DFT results

With DFT-HSE06, we obtain for Li5AsS4Br2 (Amm2) a calculated lowest direct bandgap of 3.36 eV, a density ρ of 2.69 g/cc and an energy above the lowest-energy combination of other phases of 30 meV atom⁻¹.